Simulation summary

Task: estimate the PBEsol result for rhombohedral lanthanum oxyfluoride in R-3m, no. 166.
Answer: shear modulus (Hill average) 53.91 GPa, Young's modulus (Hill average) 140.7 GPa, elastic constant C11 195.7 GPa, elastic constant C12 88.70 GPa and elastic constant C13 83.36 GPa

Task: estimate the PET-OMAD-S (machine-learned potential) result for SrAg2Ge2 in I4/mmm, no. 139.
Answer: shear modulus (Hill average) 33.04 GPa, Young's modulus (Hill average) 85.22 GPa, elastic constant C11 115.5 GPa, elastic constant C12 26.03 GPa, elastic constant C13 54.91 GPa and elastic constant C33 108.1 GPa